Simulation summary

Calculations on Ga$_3$Al$_2$P$_2$N$_3$ in R3m with HSE06 (remark: doubtful: it includes the strain energy of another functional's geometry) yield a formation energy per atom of -0.45 eV atom⁻¹.

Calculations on MgHg$_2$Te$_3$ in I$\bar{4}$m2 with PET-MAD-S 1.6 (machine-learned potential) yield an elastic stiffness coefficient c$_{44}$ of 16.78 GPa, a Hill-averaged Poisson ratio of 0.377, a polycrystalline longitudinal sound velocity of 2.834 km s⁻¹, a shear sound speed (polycrystalline) of 1.258 km s⁻¹ and a θ$_D$ from the mean sound velocity of 129.4 K.

Calculations on W$_3$Zn$_2$CdAl$_6$ in Fmmm with r²SCAN+SOC yield a theoretical band gap of 0.00 eV.

With r2SCAN, we obtain for Ba$_2$YZrO$_6$ in C2/m (biaxial ε$_∥$ = -2.4%, (001) plane) a lowest optical-branch frequency at the BZ center (negative for an imaginary mode) of 70.45 cm⁻¹.

With r²SCAN+rVV10, we obtain for VS2 in R3m (-3.6% uniaxial strain along [1-100]) a mean atomic volume of 17.3 Å3/atom.

Calculations on BeZnGe2As4 in I-4 with HSE06 yield a formation energy per atom of -0.24 eV atom⁻¹.

Calculations on GeSi$_2$ in P$\bar{3}$m1 (biaxial ε$_∥$ = -3%, (0001) plane) with GLLB-SC yield a theoretical band gap of 0.51 eV.

Calculations on CsFeF6 in R-3m with PBEsol+SOC (remark: doubtful) yield an electron effective mass m* of 8.75 mₑ.

Calculations on Nb$_5$Cr in Cmmm (biaxial ε$_∥$ = -1.2%, (010) plane) with r2SCAN yield a mean atomic volume of 16.9 Å3/atom.

Calculations on CaTlO6I in P312 with PBEsol+D3(BJ) yield a direction-averaged optical dielectric constant of 3.958 and a polarization-averaged long-wavelength refractive index of 1.990.

With PET-OMat-S (machine-learned potential), we obtain for ZrSc$_7$Bi$_4$ in I$\bar{4}$2m a mean atomic volume of 24.9 Å3/atom.

With r2SCAN, we obtain for ordered CdSe$_{0.5}$S$_{0.5}$ in P$\bar{4}$m2 a mean atomic volume of 27.1 Å3/atom.